{"formula": "Ca2Cu6P5", "sg": "I4/mmm", "case": "-2% biaxial strain parallel to (001)", "xc": "DFT (PBE)", "remark": "doubtful", "out-of-plane strain normal to (001) [%]": 1.873}
{"formula": "CdSnN2", "sg": "R3m", "case": "using the ZnSnN2 cell parameters", "xc": "DFT (PBE)", "N(E) within ~0.2 eV of EF [states/eV per atom]": 0.143}
{"formula": "TiPtPd2Si4", "sg": "Pm", "xc": "DFT (PBEsol)", "formation energy per atom [eV atom⁻¹]": -0.60}
{"formula": "ordered Ta3Ge0.5Si0.5", "sg": "Pm-3", "case": "+2% biaxial strain parallel to (001)", "xc": "DFT (PBEsol)", "N(E) within ~0.2 eV of EF [states/eV per atom]": 1.019, "strain energy per atom [meV atom⁻¹]": 15.16, "mean in-plane stress σ∥ (positive = tensile) [GPa]": 7.375}
{"formula": "ordered In0.5GaAl0.5O3", "sg": "Cm", "xc": "DFT (PBE)", "remark": "doubtful: it includes the strain energy of another functional's geometry", "formation energy per atom [eV atom⁻¹]": -2.02}
{"formula": "WC-type CrC", "case": "-3% biaxial strain parallel to (0001)", "xc": "DFT (PBE)", "remark": "without LO-TO splitting", "maximum zone-center phonon frequency (no LO-TO splitting) [cm⁻¹]": 628}
{"formula": "In4Ga4N3As5", "sg": "P3m1", "xc": "MACE-MPA-0 (machine-learned potential)", "formation energy per atom [eV atom⁻¹]": -0.04}
{"formula": "SnSi11", "sg": "Cm", "xc": "PBE0@PBE", "calculated direct gap Eg,dir [eV]": 1.546}